Calculated properties

Compound & Symmetry & System & Functional & Remark & Result \\
\hline
a-HfOF$_{2}$ & - & ligand transfer F* + Al(CH3)3 → CH3* + AlF(CH3)2, which hands CH3 to a top Hf atom (originally bonded to 6 F), A = 1.39 nm² per surface cell & RPBE//r2SCAN+rVV10 & not checked against measurements; one site of one small amorphous model & initial-state adsorption energy E$_{ads}$ (negative values indicate binding) 0.03 eV; net reaction energy including product desorption, relative to the separated reactants 0.33 eV; E(adsorbed products) − E(separated reactants) -0.65 eV; desorption energy of the product molecule 0.98 eV \\
Al(C$_{2}$H$_{5}$)F adsorbate on Ni$_{2}$Al$_{3}$(10$\bar{1}$1), Al-terminated & - & - & optB88-vdW//rev-vdW-DF2 & the same calculation in rev-vdW-DF2 missed its lab check & formation energy referenced to solid Al and gas-phase CH$_{4}$, HF and H$_{2}$ -1.38 eV \\
ordered Mg$_{0.25}$Zn$_{0.75}$Se & P$\bar{4}$3m, #215 & substitutional molybdenum impurity at the magnesium site, ordered alloy & DD-RSH-CAM & - & minimum Mo–Se interatomic distance in charge state +2 2.42 Å; Mo off-site displacement, q = +2 0.02 Å; minimum Mo–Se interatomic distance in charge state +1 2.50 Å; Mo off-site displacement, q = +1 0.17 Å; minimum Mo–Se interatomic distance in charge state 0 2.59 Å; Mo off-site displacement, q = 0 0.00 Å \\
wurtzite CdSe (P63mc) with Br on 1.39% of the Se sites (2.4×10²⁰ cm⁻³) & - & periodic array of neutral dopants, at the undoped r2SCAN+rVV10 lattice, no spin-orbit coupling & TASK on r2SCAN geometries & not checked against measurements & doping-induced shift of the lowest sublevel of the split valence band edge -0.258 eV; spectral weight of the lowest sublevel of the split valence band edge 7 %; doping shift ΔE$_{v}$ of the second-lowest-energy component of the split VB edge -0.002 eV; Bloch spectral weight of the second level of the split VBM in order of increasing energy 91 % \\
hydroxylated (101) face of α-cristobalite SiO$_{2}$ with 4.9 OH nm⁻² present as single silanols & - & band of the Hf-O stretch of OH bonded to Hf (mixed with the bend of OH bonded to Hf; the 2nd highest in wavenumber of 3 such; one mode per cell) at the reacting site before the step Hf-O-H* + SiH(NMe2)3 → Hf-O-SiH(NMe2)2* + HNMe2 (earlier: HfCl4 binds at O-H and loses Cl as HCl, then H2O replaces the grafted group's Cl with OH, releasing HCl (three times)), A$_{cell}$ = 1.6 nm² & r2SCAN+rVV10 & not checked against measurements; less sure, as it couples to atoms that were held & infrared intensity per cell for polarization perpendicular to the surface 1.0 km/mol \\
HfO$_{2}$ & Pca2$_{1}$, #29 & substitutional carbon impurity at the oxygen site, charge state -2, 4-fold coordinated O site, C1 symmetry & RPBE at r2SCAN's lattice & - & average C–Hf bond length over 4 bonds to the defect C 2.101 Å \\
Au adatom on a free-standing 1H-MoSe$_{2}$ monolayer with two neighbouring V_Se2 column vacancies, top and bottom Se missing in each & - & - & RPBE on r2SCAN+rVV10 geometries & the same calculation in r2SCAN+rVV10 missed its lab check & energy at the top of the pass-through barrier, relative to the atom far from the sheet -0.82 eV; transition-state energy for passing through the sheet, relative to an adatom on the pristine sheet -0.50 eV \\
fluorinated anatase TiO2(101), with 5.2 terminal F and 5.2 bridging F per nm², after adsorbing 3.4 HF per nm² & - & reaction HF(g) → HF(surface, split or whole), A = 1.16 nm² per surface cell & rev-vdW-DF2//r2SCAN+rVV10 & not checked against measurements; a rebuilt layer, which a real surface needn't reach & ΔE$_{r}$ averaged over coverage from 0 to this value -0.70 eV; incremental reaction energy, averaged from 1.7 per nm² up to this coverage -0.90 eV \\
Ni(CH$_{2}$CHCH$_{2}$)$_{2}$* scission to Ni(CH$_{2}$CHCH$_{2}$)(CH$_{2}$CCH$_{2}$)* + H* over Ni-terminated δ-phase Ni$_{2}$Si (100) (lattice axes b < a < c) carrying 6.7 preadsorbed CH$_{3}$ per nm² & - & lateral cell area: 1.05 nm² & RPBE//rev-vdW-DF2 & the layer rearranges into a higher form than its reference, and a lower one may exist & E$_{a}$,app (from the gas-phase reactant) 2.17 eV \\
surface reaction NH$_{3}$_ads → NH$_{2}$_ads + H_ads on Rh(111) with 11.9 × 10¹⁴ cm⁻² of preadsorbed O & - & lateral cell area: 1.01 nm² & harmonic transition-state theory on optB88-vdW//rev-vdW-DF2 & the same calculation in rev-vdW-DF2 missed its lab check on clean surfaces' barriers & log10 of the forward rate constant in s⁻¹ at 200 °C -7.7; log10 of the forward rate constant in s⁻¹ at 300 °C -4.0; log10 of the forward rate constant in s⁻¹ at 400 °C -1.4; log10 of the reverse rate constant in s⁻¹ at 300 °C, per site at unit coverages 9.4; log10(reaction probability per collision from the gas) at 300 °C, site blocking by the layer ignored -8.0 \\
the reaction Co(iPr-amd)2(g) + 2 BH3(g) → Co(s) + 2 BH2N(C(CH3)(NCH(CH3)2))(CH(CH3)2)(g) + H2(g) & - & iPr-amd: N,N'-diisopropylacetamidinate & optB88-vdW//rev-vdW-DF2 & this method missed its lab check, putting depositions too far uphill & ΔE$_{elec}$ of reaction -4.51 eV; Gibbs reaction energy at 200 °C, all gases at 1 bar each -4.47 eV; Gibbs reaction energy at 300 °C, all gases at 1 bar each -4.47 eV; Gibbs reaction energy at 400 °C, all gases at 1 bar each -4.47 eV \\
TaN & P$\bar{6}$2m, #189 & vacancy-mediated migration of silicon, on the Ta sublattice, in a pair with one Ta vacancy & r2SCAN & not checked against measurements; activation energies built on it missed their lab check & migration barrier E$_{m}$ (∥ [001]) 4.20 eV; upper bound on the migration barrier for three-dimensional diffusion 5.09 eV; maximum saddle-point energy of the dopant-moving jumps, with the lowest dopant–vacancy pair as zero 4.20 eV \\
amorphous Al2O3 on amorphous InGa3Zn2O8 & - & O atom (bonded to 3 Ga at 1.89 to 2.09 Å and 1 In at 2.41 Å; 2.3 Å from the defect's centre; 6.5 Å into the amorphous InGa3Zn2O8 from the interface) at an O vacancy (charge 0; 6.5 Å into the amorphous InGa3Zn2O8 from the interface) in a stack & HSE06 ΔSCF & atoms' shifts narrowly missed their lab check; one small model of the interface & O 1s binding energy shift relative to the average inside the defect-free amorphous InGa$_{3}$Zn$_{2}$O$_{8}$ 0.30 eV \\
vapor-phase reaction of the amidinate Rh(Me-amd)(CO)$_{2}$ with HF yielding RhH(Me-amd)F(CO)$_{2}$ & - & Me-amd: N,N'-dimethylacetamidinate & ωB97M-V//ωB97X-D3(BJ) & - & Eckart transmission coefficient for the highest-energy transition state at 100 °C 2; Eckart transmission coefficient for the highest-energy transition state at 200 °C 1.5; Eckart transmission coefficient for the highest-energy transition state at 300 °C 1.3; Eckart transmission coefficient for the highest-energy transition state at 400 °C 1.2 \\
step SiH$_{4}$* → SiH$_{3}$* + H* on hfac-precovered Ir(211) (1.6 hfac/nm²) & - & 1.82 nm² cell, hfac: hexafluoroacetylacetonate & harmonic transition-state theory on r2SCAN+rVV10//rev-vdW-DF2 & the same calculation in rev-vdW-DF2 missed its lab check on clean surfaces' barriers; the saddle is mainly another motion than the bond's breaking; may be too fast, as any rise to the separated fragments isn't counted; a reactant or product has no intact minimum & log10(reaction probability per collision from the gas) at 300 °C, site blocking by the layer ignored -1.5 \\
4H-SiC & - & complex formed by the carbon self-interstitial and a substitutional aluminum impurity at the silicon site, 4H polytype, charge state +3, point group Cs & RPBE at r2SCAN's lattice & further local modes may be missing & mean separation of the defect's carbon atom from 2 neighbouring carbon atoms 1.348 Å; average Al–C bond length over 2 bonds to the defect Al 1.870 Å \\
Si$_{0.5}$Ge$_{0.5}$(100)-(2×1) slab with every dimer atom bonded to a single F & - & etch step H(g) → H (on its neighbour Si), with the surface's Ge-Si parted (the first reaction of H• near the Ge-Si dimer bond of (*Si)2(*SiF)GeF), near the site: one Si atom starts bonded to F at 1.59, Ge at 2.38, Ge at 2.39, Ge at 2.46 Å, 1.22 nm² cell & r2SCAN+rVV10 & its electronic state is in doubt; one random arrangement of the alloy & ZPE correction to the reaction energy (separated reactants → product) 0.20 eV \\
C & Fd-3m & Be on C's site next to S on C's site, charge -1, spin 1/2, about Cs symmetry, nucleus: S with 3 C at 1.70 to 1.78 Å and 1 Be at 1.76 Å, part of the defect and with the most spin & PBEsol on HSE06 geometries & the isotropic part lacks core polarization & isotropic component of the sulfur-33 hyperfine interaction 13.6 MHz; ³³S axial hyperfine coupling constant b (where A∥ = a + 2b) 19.2 MHz \\
rhombohedral Bi$_{2}$Te$_{3}$ & R$\bar{3}$m, #166 & interstitial phosphorus & r2SCAN+rVV10 & - & Q$_{Bader}$(P), q = +3 0.02 e; Q$_{Bader}$(P), q = -1 -0.53 e \\
bare rutile SnO2(110) & - & O atom (in C5HF6O2; bonded to C, and to Sn of the surface; one of 2 alike) of reacted hexafluoroacetylacetone (enol) (split into C5HF6O2 (on Sn) and H (on O)), coverage 0.78 per nm² & r2SCAN+rVV10 & other products may be lower & interatomic distance between bonded O and C atoms 1.26 Å; length of the O-Sn bond to the substrate 2.10 Å; height above the topmost non-hydrogen atom of the adsorbate-free surface 0.6 Å \\
Nb dopant at the coincident-lattice interphase boundary between Cu(111) and body-centred cubic Ta(110) & - & area per solute 0.78 nm², surface cell ratio 14:10, relative rotation 10.2°, residual Ta strain 3.1% / -2.7% & r2SCAN & not checked against measurements; an idealized interface, with no sites tried inside the Ta; the conductor would break within itself first & solute segregation energy to the free Cu fracture surface relative to a substitutional site in bulk Cu (negative if bound) -0.21 eV \\
adsorbate-free α-Al$_{2}$O$_{3}$(1$\bar{1}$02) & - & ordered monolayer of the carboxylic acid C11H5F17O2 (R-COOH → RCOO* + H*, R = 1H,1H,2H,2H-perfluorodecyl, H* on a surface anion), coverage 2.74 molecules nm⁻², 2 per surface cell & BEEF-vdW on rev-vdW-DF2 geometries & this kind of calculation missed its lab check; such changes were mostly too negative & coating-induced work function change Δφ from the vacuum level shift under flat-band conditions -0.28 eV \\
TiN(111) with NH adsorbed at 100% of the lattice positions that the next N atoms would occupy & - & C atom (in C6H18N3Ti; bonded to 2 H, N and C; one of 2 alike) of the adsorbed product of the step N-Ti(NEtMe)3* + NH3 → N-Ti(NH2)(NEtMe)2* + HNEtMe (earlier: Ti(NEtMe)4 binds at N-H and loses NEtMe as HNEtMe), surface coverage 1.08 nm⁻² & r2SCAN on r2SCAN+rVV10 geometries & an idealized termination; the product may have lower forms; the hole is probably overscreened in this small cell & C Bader charge (core-hole state, incl. hole charge) -0.72 e; core-hole-induced increase in the adsorbate's Bader electron count (overestimates CT) 0.52 \\
amorphous In-Zn oxide (In:Zn = 5:1) & - & Zn atom (bonded to 5 O; 3.18 Å from the defect) at an O vacancy (charge +2; the missing O was bonded to 3 In and 1 Zn; nearest metals Zn at 1.3 Å, In at 2.3 Å, In at 2.4 Å, In at 2.9 Å and Zn at 3.2 Å) & LAK on r2SCAN geometries & such values missed their lab check; a learned potential made the glass; includes a lasting rearrangement of the glass & C_Q(⁶⁷Zn) 13.5 MHz \\